TaPbP [P4/nmm]
functional: PBEsol
density of states within about 0.2 eV of the Fermi energy: 0.448 states/eV per atom

chalcopyrite AgAlS2, (110) plane strained biaxially by -1.2%
functional: r²SCAN
ΔE vs. the undeformed cell: 2.087 meV/atom
half-trace of the in-plane stress tensor (compression negative): -1.281 GPa

LaYO4 [P1], (010) plane strained biaxially by +1.5%
functional: PBEsol0
calculated band gap: 5.07 eV

CaPbSeO6 [P312]
functional: PBEsol
static relative permittivity: 13.4